formula	system	theory	remark	log10 of the net rate per site in s⁻¹, ignoring competing reactions (150 °C)	log10 of the net rate per site in s⁻¹, ignoring competing reactions (250 °C)	log10 of the net rate per site in s⁻¹, ignoring competing reactions (350 °C)	log10 of the net rate per site in s⁻¹, ignoring competing reactions (450 °C)
α-cristobalite SiO2(101) with 4.9 OCH3 per nm²	reaction OMe* + SiMe3(NMe2) → NMe2* + SiMe3(OMe) (SiMe3(NMe2) = (dimethylamino)trimethylsilane), 1.63 nm² cell, gas at 10 Pa	transition-state theory on r2SCAN+rVV10	this method missed its lab check on sticking probabilities; a lower, reacted state exists	-20.9	-17.8	-15.7	-14.2